1. hexagonal B3N2P (P-6m2, #187): rev-vdW-DF2 V/N 10 Å³ per atom
2. LuGaO3 (P63/mmc), +1.5% shear strain between [0001] and [11-20]: PBEsol calculated E_g (direct) 2.419 eV